Simulation summary

According to r2SCAN on HSE06 geometries, substitutional C on the O site paired with substitutional W on the Hf site (CO–WHf) in baddeleyite-type HfO2 (charge +1, spin 1/2, on the O site with 4 Hf at a mean 2.20 Å, about C1 symmetry, nucleus: W with 6 O at 1.89 to 2.25 Å and 1 C at 1.91 Å, part of the defect, 1.91 Å from the atom with the most spin) (remark: transition-metal guests' couplings missed their lab check; this charge is never the stable one; the isotropic part lacks core polarization; in a test radical the isotropic part was over 25% off the all-electron value) has an axial part b of the tungsten-183 hyperfine interaction (A∥ = a_iso + 2b) of 2.52 MHz.